Task: estimate the r²SCAN+rVV10 result for the reaction AsH3(g) → AsH2* + H* (dissociative adsorption) at the two atoms of one dimer (bare Si and bare Si) on Cl-terminated Si(001)-(2×1) except at the reaction site (lateral cell area of 2.36 nm²) (remark: not checked against measurements).
Answer: ΔE_ads before reaction (negative if bound) -1.17 eV and E(product) − E(separated reactants) -2.67 eV

Q: What does rev-vdW-DF2//r²SCAN+rVV10 give for the etch step (*O)3SiF + HBr(g) → (*O)2SiBrF + *OH (HBr breaking the Si-O back bond) on a-SiO₂ with 4.1 surface OH sites per nm² (1.45 nm² slab cell, reaction at the Si with starting bonds of 1.56 Å to F and 1.61, 1.62 and 1.63 Å to O, of which the 1.63 Å one is cleaved) (remark: not checked against measurements; one patch of a glass that a learned potential made; one site of one small amorphous model; the surface is metastable, as it has a lower form)?
A: The energy of adsorption before reaction (negative = favourable) is -0.52 eV, the energy change on forming the product from the separated reactants is -0.86 eV and the net energy change from non-interacting reactants to product at the preferred site among those tested is -0.92 eV.

Q: What does ωB97M-V//r²SCAN+rVV10 give for the ligand transfer F* + BCl3 → Cl* + BFCl2, which hands Cl to a top Al atom (originally bonded to 3 O and 3 F; already with 1 Cl in place of as many F) on fluorinated α-Al₂O₃ (0001) surface with an F coverage of 15.3 nm⁻² (A = 1.37 nm² per surface cell) (remark: not checked against measurements)?
A: The adsorption energy of the reactant in the initial state, negative when bound is -0.36 eV and the reaction energy ΔE = E(separated products) − E(separated reactants), lowest-energy surface structure found is 0.63 eV.

Q: What does HSE06-D3(BJ)//r²SCAN+rVV10 with a CCSD(T) cluster correction give for the reaction SiH3CH3(g) → SiH2CH3* + H* (dissociative adsorption) at two bonded surface atoms (bare Ge and bare Ge) on H/Si(110) surface, H-covered everywhere but the reaction site (lateral cell area of 1.25 nm²) (remark: not checked against measurements)?
A: The ΔE_ads before reaction (negative if bound) is -0.44 eV and the E(product) − E(separated reactants) is -1.89 eV.

Task: estimate the RPBE//r²SCAN+rVV10 result for the reaction Hf-N-H* + TaCl5 → Hf-N-TaCl4* + HCl (next cycle's ligand exchange; following N-H* + HfCl4 → N-HfCl3* + HCl and then N-HfCl3* + NH3 → N-HfCl2(NH2)* + HCl and then N-HfCl2(NH2)* + NH3 → N-HfCl(NH2)2* + HCl and then N-HfCl(NH2)2* + NH3 → N-Hf(NH2)3* + HCl; the grafted Hf is bonded to one N and two NH2 of the surface) on β-Si3N4(0001) with 6.0 NH2 and 6.0 NH per nm² (1.50 nm² cell) (remark: not checked against measurements; other bonds change too).
Answer: ΔE_ads before reaction (negative if bound) -0.91 eV

Q: What does HSE06-D3(BJ)//r²SCAN+rVV10 give for the reaction H(g) + CH3* → CH4(g) (abstraction by a radical) at a surface Si atom on 4H-polytype SiC(0001) otherwise covered by H (neighbouring Si site occupied by H, cell area 0.98 nm²) (remark: not checked against measurements)?
A: The ΔE_ads before reaction (negative if bound) is -0.02 eV, the E_rxn (separated products vs. separated reactants) is -0.75 eV, the reaction energy excluding product desorption (separated reactants to adsorbed products) is -0.89 eV and the energy required to desorb the gaseous product is 0.14 eV.

Q: What does RPBE//r²SCAN+rVV10 give for the reaction MoCl5 → MoCl4* + Cl* (dissociative adsorption) on clean monoclinic HfO₂(-111) (lateral cell area of 1.31 nm²) (remark: not checked against measurements)?
A: The ΔE_ads before reaction (negative if bound) is -1.28 eV and the E(product) − E(separated reactants) is -1.24 eV.

Task: estimate the HSE06-D3(BJ)//r²SCAN+rVV10 result for the etch step (*Ge)SiH2F + H2O(g) → *GeH + SiH2F(OH)(g) (H2O breaking the last Si-Ge back bond) on hydrogen-terminated germanium (111) with one Ge-H bond per top-layer atom (1.25 nm² slab model) (remark: not checked against measurements).
Answer: energy of adsorption before reaction (negative = favourable) -0.26 eV, energy of reaction for infinitely separated reactants and products -0.53 eV, final-state energy relative to the separated reactants (products still adsorbed) -0.80 eV and E_des of the gaseous product 0.27 eV